Simulation summary

tetragonal SrTiO3 (I4/mcm), Al on Ti's site, charge 0, spin 1/2, about C1 symmetry, nucleus: O with 1 Al at 1.91 Å, 1 Ti at 1.91 Å and 3 Sr at 2.74 to 2.78 Å, 2.62 Å from the atom with the most spin by PBEsol on HSE06 geometries (remark: this charge is never the stable one; some of the distortion may be the host's own) → ¹⁷O isotropic hyperfine coupling constant -6.23 MHz, axial component of the ¹⁷O hyperfine tensor, (A∥ − A_iso)/2 -12.5 MHz, net spin within the atom's Voronoi cell 0.080 electrons
quartz (silica) (P3221), Na interstitial defect, N↑ − N↓ equivalent to 0 μB at q = +1 and 1 μB at q = 0 by HSE06 + one-dimensional multiphonon theory (remark: one charge is never the lowest (negative U); one vibration describes it poorly; from an extrapolated curve; other routes probably dominate; such values missed their lab check badly, and real capture can be far faster) → direct NMP electron capture cross section, 300 K, charge state +1 4e-21 cm², direct NMP electron capture cross section, 450 K, charge state +1 2e-18 cm², direct multiphonon electron capture coefficient at room temperature for the defect in charge state +1 6.7e-14 cm³/s, E_σ for electron capture near 300 K, initial charge state q = +1 0.47 eV
isolated Nb adatom on Nb(110) by DFT-PBEsol (remark: the same calculation in r2SCAN+rVV10 missed its lab check on metal adatoms; functionals disagree on its spin) → E_b of the adatom relative to the free atom (negative = bound) -6.141 eV
BN (F-43m), C on B's site next to a vacancy of N, in its lowest form at each charge by DD-r2SCAN (remark: the pair may not be bound; not checked against measurements) → E(2+/+) - E_VBM 2.89 eV, ∂(ε(+2/+1) − E_VBM)/∂P -9 meV/GPa, pressure derivative of the (+2/+1) level depth below the conduction-band minimum 13 meV/GPa
otherwise H-covered Si(110), band of the bend of SiH bonded to Ge and two Si (2 modes per cell) at the reacting site after the step Cl* + H* → HCl(g) (at two bonded surface atoms (Ge-Cl and Ge-H)), 1.3 nm² cell by DFT-PBEsol (remark: not checked against measurements; the product may have lower forms) → IR intensity per cell with the field normal to the surface 1.0 km/mol
gaseous WCl5(AsH3)⁻, triplet, anion of: (arsine)pentachlorotungsten by r2SCAN-D4//ωB97X-D3(BJ) (remark: the singlet is spin-contaminated, so the true gap is probably about twice this) → E_el(S = 0) − E_el(S = 1) 0.30 eV
gaseous MoO(OMe)2⁻, doublet, anion of: dimethoxooxomolybdenum by r2SCAN-D4//ωB97X-D3(BJ) → E_elec(S = 3/2) − E_elec(S = 1/2) 0.19 eV
the reaction NbI2* + H* → NbI* + HI* on Si-terminated NbSi2(10-12) by harmonic transition-state theory on r2SCAN+rVV10//rev-vdW-DF2 (remark: the same calculation in rev-vdW-DF2 missed its lab check on barriers; the surface itself rearranges; a lower path, on which other bonds change too, may exist) → log10 of the site-normalized forward rate constant in s⁻¹ at unit coverages, 200 °C -14.0, log10 of the site-normalized forward rate constant in s⁻¹ at unit coverages, 300 °C -9.1, log10 of the site-normalized forward rate constant in s⁻¹ at unit coverages, 400 °C -5.7, log10(k_rev/s⁻¹) at 300 °C, per site at unit coverages 7.0
molecular O2 at an interstitial site in a-In-Zn-O (In:Zn atomic ratio 1:5), at a site beside a void where it rests at charge 0 as a triplet O2 molecule, with O bonded to Zn at 2.27 Å, and O bonded to Zn at 2.34 Å, Zn at 2.50 Å, Fermi level at the conduction band minimum, against O2 gas by HISS (remark: a learned potential made the glass; not checked against measurements, and a related check on crystals missed; without dispersion; one site in one model) → defect formation energy, q = 0 1.54 eV, defect formation energy, q = -1 -0.29 eV, defect formation energy, q = -2 -1.00 eV
Sb substituting for Si at the (111) twin boundary in MnP-type NiSi, one solute atom per 1.14 nm² by RPBE (remark: not checked against measurements) → min E_seg vs. substitutional solute in bulk NiSi (E_seg < 0: segregation favored) -0.45 eV
amorphous GaZnO_x (Ga/Zn = 1/2), O atom (neighbours Zn at 1.87 Å (which has 4 O), Zn at 1.89 Å (4 O), Zn at 2.01 Å (3 O), Zn at 2.16 Å (4 O); 2.58 Å from the defect) at an O vacancy holding one H (charge -1; as H on metal; the missing O was bonded to 2 Ga and 1 Zn; nearest metals Ga at 1.6 Å, Ga at 1.7 Å, Zn at 2.1 Å, Zn at 2.6 Å and Zn at 3.5 Å) by LAK ΔSCF on r2SCAN geometries (remark: not checked against measurements; a learned potential made the glass; metals trap two of the electrons, and in HSE06 such forms are almost never as stable as charge +1; without the cell's charged background, about 0.2 eV higher per unit of positive charge) → O 1s chemical shift in binding energy, referenced to the average of all O sites in the defect-free film -0.49 eV
PF3 adsorbed on Ru(0001) by detailed balance with unit sticking on rev-vdW-DF2 (remark: this method missed its lab check on binding energies) → log10(k_des/s⁻¹) at 200 °C -1.8, log10(k_des/s⁻¹) at 300 °C 1.3, log10(k_des/s⁻¹) at 400 °C 3.5
polar orthorhombic (Pca21) Hf0.5Zr0.5O2 with Ga on 6.25% of the cation sites and compensating vacancies on 1.56% of the O sites, clamped to the polar phase's (111) plane at -1% biaxial strain, in its own lowest orientation, one quasi-random Hf15Zr15Ga2O63 cell by DFT (LDA) (remark: not checked against measurements) → smallest pseudocubic lattice constant 4.976 angstrom, b_pc (a_pc ≤ b_pc ≤ c_pc) 4.992 angstrom, max(a_pc, b_pc, c_pc) 5.161 angstrom
Si0.5Ge0.5(100) with every Si–Ge dimer saturated by OH (on Si) and H (on Ge), adjacent dimers in a row oppositely oriented, C atom (in C2H4O2; bonded to 2 O and C, and to Ge of the surface) of reacted acetic acid (inserted into a surface Ge-Si bond), adsorption density 0.82 nm⁻² by r2SCAN ΔSCF on r2SCAN+rVV10 geometries (remark: not checked against measurements; one random arrangement of the alloy; other products may be lower) → ΔE_B(C 1s) relative to C coordinated by 2 O and one C in AcOH gas -3.49 eV, initial-state contribution to the C 1s core-level shift relative to C bonded to 2 O and C in gas-phase AcOH -0.21 eV, C 1s BE shift due to final-state effects (ref. C bound to 2 O and C in AcOH vapour) -3.28 eV
layer of adsorbed CO on Si-terminated HfSi(210) (lattice parameters b < c < a), surface cell area 1.07 nm² by r2SCAN+rVV10//rev-vdW-DF2 (remark: not checked against measurements) → average chemisorption or physisorption energy per adsorbate at 0.9 per nm², negative if bound -1.51 eV, average chemisorption or physisorption energy per adsorbate at 3.7 per nm², negative if bound -1.46 eV, average chemisorption or physisorption energy per adsorbate at 5.6 per nm², negative if bound -1.37 eV, average chemisorption or physisorption energy per adsorbate at 7.5 per nm², negative if bound -1.35 eV, average chemisorption or physisorption energy per adsorbate at 9.4 per nm², negative if bound -1.25 eV, average chemisorption or physisorption energy per adsorbate at 11.2 per nm², negative if bound -1.10 eV
H2 adsorbed on Si-terminated MnP-type RhSi(011) (axes b < a < c) by rev-vdW-DF2 (remark: this method missed its lab check on binding energies) → adsorption free energy in the harmonic approximation at 200 °C and 10 Pa 0.66 eV, adsorption free energy in the harmonic approximation at 300 °C and 10 Pa 0.79 eV, adsorption free energy in the harmonic approximation at 400 °C and 10 Pa 0.93 eV